At the r2SCAN meta-GGA level, an In atom (bonded to 6 O; to 5 O without the defect; 3.73 Å from the defect) at interstitial H (charge +1; as a hydroxyl; nearest metals Ga at 2.4 Å, Zn at 2.4 Å, Zn at 2.5 Å, Zn at 2.8 Å and Ga at 2.9 Å) in non-crystalline InGaZnO4 (remark: not checked against measurements; a learned potential made the glass; without the cell's charged background, about 0.2 eV higher per unit of positive charge; with the core hole its sign may differ) shows an In 1s XPS binding energy shift (initial-state approximation) referenced to the mean of all In sites in the defect-free film of -0.12 eV and an initial-state ΔBE(In 1s) vs. the same atom without the defect of 0.22 eV.